{"compound": "tetragonal IrRbAs", "space_group": "P4/nmm", "method": "DFT (r2SCAN)", "density [g/cm3]": 6.29, "energy above the lowest-energy combination of other phases [meV atom⁻¹]": 11, "atomisation energy per atom [eV per atom]": 4.04, "DOS at E_F [per eV per atom]": 0.50}
{"compound": "tetragonal Ta₅As₄", "space_group": "I4/m", "method": "DFT (r2SCAN)", "density [g/cm3]": 12.00, "energy above the lowest-energy combination of other phases [meV atom⁻¹]": -13, "atomisation energy per atom [eV per atom]": 6.29, "DOS at E_F [per eV per atom]": 0.29}
{"compound": "hexagonal PtCaP", "space_group": "P-6m2", "method": "r2SCAN+rVV10", "density [g/cm3]": 7.48, "energy above the lowest-energy combination of other phases [meV atom⁻¹]": 25, "atomisation energy per atom [eV per atom]": 5.21, "DOS at E_F [per eV per atom]": 0.39}
{"compound": "CsLiSn2O3", "space_group": "R-3c", "method": "r2SCAN+rVV10", "density [g/cm3]": 4.63, "energy above the lowest-energy combination of other phases [meV atom⁻¹]": 52, "atomisation energy per atom [eV per atom]": 4.23}